With DFT-r2SCAN, we obtain for O on As's site next to a vacancy of Al in zinc-blende AlAs (F-43m) (charge -2, C3v symmetry) a ⟨d(O–Al)⟩ (defect O, 3 neighbors, 64-site cell, 1 k-point) of 1.928 Å and a total spin magnetic moment of 0 μB.